Simulation summary

According to r2SCAN on HSE06 geometries, a C–H defect pair (C_Si–Hᵢ) in beta-silicon nitride (space group P6₃/m) (charge 0, spin 1/2, about Cs symmetry, nucleus: N with 1 C at 1.44 Å and 2 Si at 1.77 Å, 1.44 Å from the atom with the most spin) (remark: this charge is never the stable one; in a test radical the isotropic part was over 25% off the all-electron value) has an isotropic part of the nitrogen-14 hyperfine tensor of 0.35 MHz and a ¹⁴N dipolar HFCC A_dip (A∥ = A_iso + 2A_dip) of 4.44 MHz.
According to HSE06, a H–N defect pair (Hᵢ–Nᵢ) in gallium nitride (charge +1, spin 1/2, about C1 symmetry, nucleus: N with 1 H at 1.03 Å, 1 N at 1.34 Å and 2 Ga at 1.97 to 1.99 Å, part of the defect, 1.34 Å from the atom with the most spin) has an isotropic part of the nitrogen-14 hyperfine tensor of 3.13 MHz, a ¹⁴N dipolar HFCC A_dip (A∥ = A_iso + 2A_dip) of 11.1 MHz, a CQ(¹⁴N) of 2.95 MHz, an EFG asymmetry parameter η of 0.47, a Voronoi atomic spin population ρ of 0.167 electrons and a s-projected spin magnetization within the atom's PAW sphere of 0.003 electrons.